First-principles data

According to r²SCAN, hexagonal molybdenum gallium carbide (Mo2Ga2C) [P63/mmc] (for T = 300 K) has a frequency below which phonons contribute 50% of κL of 74 cm-1 and a frequency below which phonons contribute 90% of κL of 205 cm-1. At the r²SCAN level, K3LiSi4 [Pnma] (at 300 K) shows a frequency below which phonons contribute 50% of κL of 35 cm-1 and a frequency below which phonons contribute 90% of κL of 96 cm-1. According to r2SCAN+rVV10, trigonal Lu2CAt2 [P-3m1] (for T = 300 K) has a frequency below which phonons contribute 50% of κL of 39 cm-1 and a frequency below which phonons contribute 90% of κL of 102 cm-1. According to r2SCAN+U, monoclinic magnesium vanadium oxide (Mg3VO4) [P2/c] (for T = 300 K) has a frequency below which phonons contribute 50% of κL of 136 cm-1 and a frequency below which phonons contribute 90% of κL of 317 cm-1. According to r²SCAN, orthorhombic nickel gold fluoride (NiAuF) [Pmn21] (for T = 300 K) has a frequency below which phonons contribute 50% of κL of 48 cm-1 and a frequency below which phonons contribute 90% of κL of 169 cm-1. According to r2SCAN+rVV10, Cu2HgGeTe2Se2 [C2] (at 300 K) has a frequency below which phonons contribute 50% of κL of 22 cm-1 and a frequency below which phonons contribute 90% of κL of 85 cm-1. According to r2SCAN+U, cubic titanium vanadium oxide (TiV2O4) [Fd-3m] (for T = 300 K) has a frequency below which phonons contribute 50% of κL of 93 cm-1 and a frequency below which phonons contribute 90% of κL of 209 cm-1. According to r²SCAN, Fe2AlB2 MAB phase (for T = 300 K) has a frequency below which phonons contribute 50% of κL of 163 cm-1 and a frequency below which phonons contribute 90% of κL of 255 cm-1. At the r2SCAN+U level, trigonal MnPdTeO6 [P-31c] (for T = 600 K) shows a frequency below which phonons contribute 50% of κL of 80 cm-1 and a frequency below which phonons contribute 90% of κL of 189 cm-1. At the r2SCAN+rVV10 level, tetragonal Ca3Cu2O4Br2 [I4/mmm] (for T = 300 K) shows a frequency below which phonons contribute 50% of κL of 99 cm-1 and a frequency below which phonons contribute 90% of κL of 312 cm-1. According to r²SCAN, rhombohedral Li4NCl [R-3m] (for T = 300 K) has a frequency below which phonons contribute 50% of κL of 92 cm-1 and a frequency below which phonons contribute 90% of κL of 303 cm-1. At the r²SCAN level, Ti [P6/mmm] (at 300 K) shows a frequency below which phonons contribute 50% of κL of 170 cm-1 and a frequency below which phonons contribute 90% of κL of 230 cm-1. According to r²SCAN, orthorhombic yttrium copper indium sulfide (Y2CuInS4) [Cmcm] (for T = 300 K) has a frequency below which phonons contribute 50% of κL of 70 cm-1 and a frequency below which phonons contribute 90% of κL of 160 cm-1. At the r2SCAN+rVV10 level, tetragonal Zn2GeTe4 [I-42m] (for T = 600 K) shows a frequency below which phonons contribute 50% of κL of 29 cm-1 and a frequency below which phonons contribute 90% of κL of 63 cm-1. At the r2SCAN+U level, cubic Na3Co(CO3)2Cl [Fd-3] (for T = 300 K) shows a frequency below which phonons contribute 50% of κL of 48 cm-1 and a frequency below which phonons contribute 90% of κL of 136 cm-1. According to r2SCAN+rVV10, cubic In4As3P [P-43m] (for T = 300 K) has a frequency below which phonons contribute 50% of κL of 33 cm-1 and a frequency below which phonons contribute 90% of κL of 64 cm-1. At the r²SCAN level, hexagonal terbium iron aluminum sulfide (Tb3FeAlS7) [P63] (for T = 300 K) shows a frequency below which phonons contribute 50% of κL of 33 cm-1 and a frequency below which phonons contribute 90% of κL of 146 cm-1. According to r2SCAN+U+rVV10, monoclinic radium manganese chloride (Ra2MnCl6) [P21/c] (for T = 300 K) has a frequency below which phonons contribute 50% of κL of 22 cm-1 and a frequency below which phonons contribute 90% of κL of 57 cm-1. At the r²SCAN level, orthorhombic calcium thioaluminate [Pnma] (for T = 600 K) shows a frequency below which phonons contribute 50% of κL of 58 cm-1 and a frequency below which phonons contribute 90% of κL of 180 cm-1. At the r²SCAN level, triclinic disodium calcium diphosphate [P-1] (for T = 300 K) shows a frequency below which phonons contribute 50% of κL of 62 cm-1 and a frequency below which phonons contribute 90% of κL of 256 cm-1. According to r²SCAN, Ag2TeO4 [C2/m] (at 300 K) has a frequency below which phonons contribute 50% of κL of 90 cm-1 and a frequency below which phonons contribute 90% of κL of 297 cm-1. According to r²SCAN, rhombohedral WTeO6 [R-3] (for T = 300 K) has a frequency below which phonons contribute 50% of κL of 94 cm-1 and a frequency below which phonons contribute 90% of κL of 156 cm-1. At the r²SCAN level, MgGaCrS4 [Imma] (at 300 K) shows a frequency below which phonons contribute 50% of κL of 48 cm-1 and a frequency below which phonons contribute 90% of κL of 154 cm-1. At the r²SCAN level, orthorhombic magnesium zinc tin oxide (MgZnSnO4) [Imma] (for T = 600 K) shows a frequency below which phonons contribute 50% of κL of 67 cm-1 and a frequency below which phonons contribute 90% of κL of 195 cm-1.